According to HSEsol, tetragonal LiNaH2 [P4/mmm, no. 123] (+1% (001) biaxial strain) has a calculated bandgap of 4.56 eV.
According to HSEsol, GaBNAs [P-6m2] (at 0.5 GPa) has a calculated bandgap of 0.35 eV.